Calculated properties

At the hybrid DFT (HSE06) level, the N-for-O substitution in amorphous In-Ga oxide with 1 In to every 2 Ga (site: O, original bonds: O–Ga 1.81 Å, O–Ga 1.86 Å, O–In 2.06 Å) (remark: a learned potential made the glass; not checked against measurements, and a related check on crystals missed; one site in one model) shows a transition level above valence band (+1/-1) of 1.91 eV.

According to PBE0-D3(BJ)//ωB97X-D3(BJ), H⁻ formation from gaseous InH(OH) by electron-induced ion-pair dissociation, leaving In(OH)⁺ (remark: not checked against measurements) has a thermochemical threshold energy at 0 K of 9.27 eV.

At the optB88-vdW//r2SCAN+rVV10 level, the reaction MoO2Cl2 → MoO2Cl* + Cl* at a full inhibitor layer of butanal (bound by butanal → C4H7O* + ½ H2; 5.9 per nm²), less one molecule per cell, on Mo(110) (clean surface) (1.54 nm² of surface per supercell) (remark: not checked against measurements) shows a reaction energy (from the separated reactants to the adsorbed products) of -1.13 eV.

At the DFT-PBEsol level, Al migration by the interstitial mechanism in zinc-blende GaAs [F-43m] (path: the lowest for long-range travel, charge +3) (remark: the same calculation in r2SCAN missed its lab check) shows a lowest principal value of the saddle's elastic dipole less the ground state's orientation average (positive if it expands the crystal) of -0.1 eV, a middle principal value of the saddle's elastic dipole less the ground state's orientation average (positive if it expands the crystal) of 1.1 eV and a highest principal value of the saddle's elastic dipole less the ground state's orientation average (positive if it expands the crystal) of 1.1 eV.

At the ωB97M-V//ωB97X-D3(BJ) level, the homogeneous gas reaction in which BCl3 and BH3 swap ligands to yield BHCl2 and BH2Cl (remark: not checked against measurements) shows a transition-state enthalpy at 298 K (relative to the separated reactants, singlet path, step 2 of 2) of -15.8 kJ/mol.

At the r2SCAN+rVV10 level, antipolar orthorhombic (Pbca) HfO2 with Mg on 6.25% of the cation sites and compensating vacancies on 3.12% of the O sites (stress-free, one quasi-random Hf30Mg2O62 cell) (remark: not checked against measurements) shows a shortest edge of the pseudocubic cell of 4.995 Å, a middle edge of the pseudocubic cell of 5.059 Å and a longest edge of the pseudocubic cell of 5.193 Å.

At the optB86b-vdW on r2SCAN geometries level, copper diffusion via vacancies in NbC (niobium(IV) carbide) [#225] (substitutional on the Nb site, paired with V_Nb) (remark: not checked against measurements; activation energies built on it missed their lab check) shows a migration barrier (in all three dimensions) of 3.92 eV and a top of the highest hop in which the guest moves (above the lowest guest-vacancy pair) of 0.29 eV.

At the DFT-PBEsol level, Zr-doped o-HfO2 (Pca2₁) at 75% of the cation sites, with the dopants layered in successive adjacent cation planes perpendicular to b (fully relaxed (zero stress), Zr24Hf8O64 supercell, single ferroelectric domain, Voigt axes 1 ∥ long lattice vector and 3 ∥ P counted from fluorite) (remark: not checked against measurements) shows an elastic constant C44 of 84 GPa, an elastic constant C55 of 87 GPa and an elastic constant C66 of 125 GPa.

According to DFT (r2SCAN), N_O in amorphous In-Ga-Zn-O (In:Ga:Zn = 4:2:3) (in place of an O atom that was bonded to two Ga (1.89, 1.92 Å) and two In (2.29, 2.30 Å)) (remark: a learned potential made the glass; not checked against measurements, and a related check on crystals missed; a single hole may be bound too weakly; one site in one model) has a transition level below conduction band (+1/0) of 0.48 eV, a transition level below conduction band (0/-1) of 0.60 eV, a transition level above valence band (+1/0) of 0.69 eV and a transition level above valence band (0/-1) of 0.57 eV.

At the PBEsol on rescaled r2SCAN geometries level, a sulfur interstitial in W (tungsten) [#229] (H2S and H2 partial pressures of 1 bar each, compound formation neglected) (remark: not checked against measurements) shows a log10 of the solubility in S atoms per host atom (100 °C) of -81.0, a log10 of the solubility in S atoms per host atom (400 °C) of -46.0 and a log10 of the solubility in S atoms per host atom (800 °C) of -29.7.

According to PBE0-D3(BJ)//ωB97X-D3(BJ), the gas-phase reaction of RhCl(CO)2 with (CH3)3CNH2 to form Rh((CH3)3CNH)(CO)2 by proton transfer and HCl elimination (remark: the same calculation in ωB97M-V missed its lab check on transition metals' reaction enthalpies) has a reaction enthalpy at 298 K of 66.8 kJ/mol.

According to dielectric-dependent range-separated hybrid r2SCAN, H adatom on free-standing monolayer GaSe (remark: the same atoms are lower as another defect; one charge is never the lowest in HSE06 (negative U); such values missed their lab check) has a transition level above valence band (+1/0) of 2.25 eV, a transition level below conduction band (+1/0) of 1.49 eV, a transition level relative to the vacuum level (+1/0) of -4.55 eV, a transition level above valence band (0/-1) of 2.24 eV, a transition level below conduction band (0/-1) of 1.50 eV and a transition level relative to the vacuum level (0/-1) of -4.56 eV.

According to PBEsol at r2SCAN's lattice, a substitutional selenium atom adjacent to a hydrogen interstitial in Si (silicon) (charge +1, C3v symmetry, local vibrational mode: the 2nd highest of 2, a bend or wag of H across its bond to Si, 2-fold degenerate) has a harmonic wavenumber (64-site cell, one k-point) of 734 cm-1.

According to DFT-PBEsol, ZrO2 in the tetragonal P42/nmc structure with Y replacing 6.25% of the cations, charge-balanced by vacancies on 1.56% of the O sites (in-plane cell vectors of the polar phase's (111) plane scaled by +1% biaxial strain, own orientation of lowest energy, one special quasi-random Zr30Y2O63 cell) (remark: the same calculation in r2SCAN+rVV10 missed its lab check) has a mean static permittivity (at fixed strain) of 45.8, a static permittivity normal to the film (at fixed strain, with its fourfold axis at about 55° to the film's normal) of 33.3, a lowest principal static permittivity (at fixed strain) of 21.6, a middle principal static permittivity (at fixed strain) of 42.3 and a highest principal static permittivity (at fixed strain) of 73.5.

According to r2SCAN with HSE06 band edges, interstitial Al in C [Fd-3m] (remark: a lower state may be missing; the host's gap may be too narrow) has a transition level above valence band (+1/0) of 2.15 eV and a transition level below conduction band (+1/0) of 3.15 eV.

According to CCSD(T)//ωB97X-D3(BJ), Cl⁻ production by DEA to gas-phase GeClI with GeI as the neutral fragment (remark: not checked against measurements) has a thermochemical threshold energy at 0 K of 0.36 eV.

According to RPBE on rescaled r2SCAN geometries, interstitial oxygen (O_i) diffusion in TiB2 (titanium diboride) [#191] (remark: not checked against measurements) has a migration barrier for diffusion in three dimensions (without zero-point energy) of 1.00 eV and a migration barrier for diffusion in three dimensions (with zero-point energy from r2SCAN) of 0.97 eV.

At the r2SCAN with semicore states level, an O atom (bonded to 3 In at 2.03 to 2.13 Å) (the highest in coupling of 3 such) in a-In2O3 (quenched, defect-free, sample ID 4) (remark: such values missed their lab check; a learned potential made the glass) shows a quadrupole coupling C_Q of ¹⁷O of 5.96 MHz.

According to DFT (LDA), wurtzite AlN with Dy on 16.7% of the cation sites (stress-free, one quasi-random Al40Dy8N48 cell) (remark: the same calculation in HSE06 missed its lab check; 4f levels left out) has a calculated band gap (counting any defect levels) of 3.41 eV.

At the DFT (r2SCAN) level, α-In2Se3-like monolayer Ga2Se3 (at -4% biaxial strain, in a form that is polar, but stacked as AbBaC, on the polar form's lattice) (remark: not checked against measurements) shows an energy relative to the polar form of 16.27 meV per 5-atom cell.

At the PBE0-D3(BJ)//ωB97X-D3(BJ) level, dissociative ionization of gaseous GaI by electron impact to form Ga⁺ + I + 2 e⁻ (remark: not checked against measurements) shows a thermochemical threshold energy at 0 K of 9.53 eV.

According to hybrid DFT (HSE06), the N site occupied by O in a stack of amorphous HfO2 between two TiN(001) contacts with an extra 5.2 O per nm² (at interface 1, in the electrode monolayer next to the oxide, with 1 Hf–defect and 5 Ti–defect bonds, 8.6×10¹³ cm⁻²) (remark: one site in one model) has a Bader charge of the O atom of -1.42 e.

According to DFT (r2SCAN), N_O in amorphous In-Ga-Zn-O (In:Ga:Zn = 2:2:1) (EF at the CBM, chemical potentials referenced to ½N2 and ½O2) (remark: a learned potential made the glass; not checked against measurements, and a related check on crystals missed; a single hole may be bound too weakly) has a standard deviation over sites of the formation energy (charge 0) of 0.18 eV.

At the HSE06 on r2SCAN geometries level, an O atom (bonded to 1 In, 1 Ga and 1 Zn; 3.82 Å from the defect) at an O vacancy (charge +2; the missing O was bonded to 3 In and 1 Ga; nearest metals Ga at 2.2 Å, In at 2.3 Å, In at 2.4 Å, In at 2.5 Å and Zn at 3.2 Å) in amorphous oxide with a metal composition of In:Ga:Zn = 3:1:2 (remark: such values missed their lab check; a learned potential made the glass) shows a quadrupole coupling C_Q of ¹⁷O of 4.24 MHz.